YRu₆P₄ [P6̄m2] / r2SCAN / imaginary dielectric function ε2 (interband only) at 3 eV 19 / imaginary dielectric function ε2 (interband only) at 5 eV 11
FeIr₃ [P6₃/mmc] / r2SCAN (remark: metallic, and in good metals electrons carry most of the heat) / bulk modulus divided by modulus of rigidity 2.23 / speed of longitudinal sound waves 5.06 km s⁻¹ / transverse speed of sound 2.68 km s⁻¹ / average elastic wave velocity vm 3.00 km s⁻¹ / Debye temperature TD 372 K / minimum lattice thermal conductivity κ_min 1.0 W/m·K